Calculations on Fe2Al3Sn (space group Fd-3m) with DFT (LDA) yield a density of states within about 0.4 eV of the Fermi level of 0.712 states/eV per atom.
With optB86b-vdW, we obtain for Al1 Ga1 Np1 (space group #191) a density of states within about 0.4 eV of the Fermi level of 1.578 states/eV per atom, a spin polarisation near the Fermi level of 32.78 % and a largest spin moment on one atom of 3.587 μB.